Calculated properties

Sn3Te4 (tin telluride) [C2/m, no. 12], pressurized to 4.5 GPa | r2SCAN meta-GGA | average DOS within approximately ±0.2 eV of the Fermi level 0.321 states/eV per atom